Computed values

Task: estimate the DFT-r2SCAN result for chalcopyrite cadmium germanium diarsenide (-1.5% uniaxial strain along [110]).
Answer: lattice parameter a 5.937 angstrom, c-axis lattice parameter 11.40 angstrom, ρ 5.538 g/cm^3, mean nearest-neighbour distance 2.487 angstrom, shortest As–neighbor distance in the first coordination shell 2.439 angstrom and longest As bond length in the first coordination shell 2.644 angstrom
When unstrained CdGeAs2 (chalcopyrite, I-42d) is measured, a = 5.943, c = 11.217 Å (298 K) and the density is 5.6 g/cm³ (298 K, crystalline).

Q: What does DFT-r2SCAN give for ScAlN2 (space group P4/mmm)?
A: The lattice parameter a is 3.049 angstrom, the c-axis lattice parameter is 4.324 angstrom, the ρ is 4.127 g/cm^3, the mean nearest-neighbour distance is 2.156 angstrom, the shortest Sc–neighbor distance in the first coordination shell is 2.156 angstrom and the longest Sc bond length in the first coordination shell is 2.162 angstrom.

Task: estimate the DFT-r2SCAN result for SrZrSi₂O₇ (space group #5) (+2% biaxial strain in the (001) plane).
Answer: lattice parameter a 7.175 angstrom, unit-cell parameter b 8.934 angstrom, c-axis lattice parameter 4.594 angstrom, ρ 3.982 g/cm^3, mean nearest-neighbour distance 1.743 angstrom and shortest Zr–neighbor distance in the first coordination shell 2.084 angstrom

Q: What does DFT-HSE06 give for Cs2Na2HgAs2 (space group R-3m)?
A: The lattice parameter a is 5.459 angstrom, the c-axis lattice parameter is 31.76 angstrom, the ρ is 4.025 g/cm^3 and the mean nearest-neighbour distance is 2.993 angstrom.

Task: estimate the DFT-r2SCAN result for SrAl₂Te₄ (space group #97) (-1.5% biaxial strain in the (001) plane).
Answer: lattice parameter a 8.275 angstrom, c-axis lattice parameter 6.759 angstrom, ρ 4.679 g/cm^3, mean nearest-neighbour distance 2.755 angstrom, shortest Sr–neighbor distance in the first coordination shell 3.498 angstrom and longest Sr bond length in the first coordination shell 3.498 angstrom

Q: What does DFT-r2SCAN give for Ag₂HgSnS₂Se₂ (space group #42)?
A: The lattice parameter a is 8.227 angstrom, the unit-cell parameter b is 8.457 angstrom, the c-axis lattice parameter is 12.14 angstrom, the ρ is 5.954 g/cm^3, the mean nearest-neighbour distance is 2.511 angstrom and the shortest Hg–neighbor distance in the first coordination shell is 2.617 angstrom.

Q: What does DFT-r2SCAN give for Sr2PdAl (space group R3m)?
A: The lattice parameter a is 4.381 angstrom, the c-axis lattice parameter is 25.00 angstrom, the ρ is 3.700 g/cm^3 and the mean nearest-neighbour distance is 2.934 angstrom.

Task: estimate the DFT-r2SCAN result for ordered Sn₀.₂Ge₀.₈Se₀.₈Te₀.₂ (space group #160) (-0.75% biaxial strain in the (0001) plane).
Answer: lattice parameter a 3.999 angstrom, c-axis lattice parameter 55.12 angstrom, ρ 5.565 g/cm^3, mean nearest-neighbour distance 2.696 angstrom, shortest Se–neighbor distance in the first coordination shell 2.646 angstrom and longest Se bond length in the first coordination shell 3.189 angstrom